Calculated properties

At the EAM (force field) level, MoCuAl intermetallic [Imma, no. 74] shows a lowest optical-branch frequency at the BZ center (negative for an imaginary mode) of 30.49 cm⁻¹.
At the hybrid DFT (HSE06) level, Cu2Al [I4/mmm] (on the lattice of Au2Al) shows a lowest optical-branch frequency at the BZ center (negative for an imaginary mode) of 89.50 cm⁻¹.